crystal & case & method & remark & result \\
\hline
clean α-Al₂O₃(0001) & surface O atom (bonded to 3 Al, and to Al of the adsorbate; level with the adsorbate-free surface's top heavy atom; one of 3 alike) beside reacted AlMe3 (split into CH3Al (on O) and 2 × CH3 (on Al)), surface concentration Γ = 0.73 nm⁻² & PBEsol ΔSCF on r2SCAN+rVV10 geometries & its lab check passed, but had no case like this; other products may be lower & O 1s BE (vs. E_vac of the adsorbate-free surface, one-point calibration to experiment) 536.18 eV; E_B(O 1s) − E_B(substrate O 1s) 0.72 eV \\
α-cristobalite SiO2(101) with 2.4 OSiMe3 and 2.4 OH per nm² & surface O atom (bonded to H and Si, and to In of the adsorbate; 3.4 Å below the adsorbate-free surface's top heavy atom) beside intact adsorbed InMe3, coverage 0.61 per nm² & HSE06 ΔSCF on r2SCAN+rVV10 geometries & its lab check passed, but had no case like this; one of several forms of this termination & O 1s BE (vs. E_vac of the adsorbate-free surface, one-point calibration to experiment) 538.19 eV; E_B(O 1s) − E_B(substrate O 1s) 0.96 eV \\
hydroxylated monoclinic HfO₂(1̄11) surface (2.3 terminal OH/nm², 2.3 bridging OH/nm²) & surface O atom (bonded to 2 Hf, and to Ta of the adsorbate; 0.6 Å below the adsorbate-free surface's top heavy atom) beside intact adsorbed TaCl5, surface concentration Γ = 0.76 nm⁻² & r2SCAN ΔSCF on r2SCAN+rVV10 geometries & its lab check passed, but had no case like this; a bond of the surface opens & O 1s BE (vs. E_vac of the adsorbate-free surface, one-point calibration to experiment) 535.89 eV; E_B(O 1s) − E_B(substrate O 1s) 0.68 eV; O 1s core-level shift excluding final-state screening, relative to the same line of the substrate 0.78 eV; screening component of the substrate-referenced oxygen 1s binding-energy shift -0.10 eV \\
bare Ru(0001) & O atom (in C9H10O3Ru; bonded to C, and to Ru of the surface) of reacted tricarbonyl(2,3-dimethylbutadiene)ruthenium (split into C8H10O2Ru (on Ru) and CO (on Ru)), coverage 0.99 per nm² & RPBE ΔSCF on r2SCAN+rVV10 geometries & its lab check passed, but had no case like this; other products may be lower & O 1s core-level binding energy relative to E_F (calibrated against one experimental peak) 530.62 eV \\